First-principles data

tetragonal Mn3Rh (P-4m2, no. 115), +3.6% shear, axes [001] and [110] | GGA-PBEsol | theoretical Eg 0.00 eV